Computed values

hybrid DFT (HSE06) gives a Zn atom (bonded to 4 O at 1.94 to 2.22 Å and 1 Cl at 2.43 Å; bonded to the added Cl; 0.2 Å into the amorphous InGaZnO4 from the interface) at an O vacancy with added Cl (charge +1; 2.5 Å into the amorphous InGaZnO4 from the interface) in a stack of SiO2 on InGaZnO4 (both amorphous) (remark: one small model of the interface; includes a wider rearrangement of the stack) a ground-state Zn partial charge from intrinsic atomic orbitals of 1.53 e.